DFT results

Task: estimate the PBEsol result for La3V2O7 (space group No. 139) (remark: not the ground state; doubtful).
Answer: atomic volume 12.3 Å³ per atom

Task: estimate the r2SCAN result for C15 LaOs2 (space group No. 227).
Answer: electronic density of states near the Fermi level (within about 0.2 eV) 1.155 states/eV per atom

Task: estimate the sX-LDA result for Ca2CO4 (space group Pnma) (on the lattice of Ca2SiO4).
Answer: computed band-gap energy 4.51 eV

Task: estimate the r2SCAN result for Zn4TeSSe2 (space group No. 8) (uniaxially strained by +2.4% along [010], zero transverse strain).
Answer: avg. NN distance rNN 2.433 Å, min. Se–1NN distance 2.434 Å and maximum distance from Se to its first-shell neighbors 2.531 Å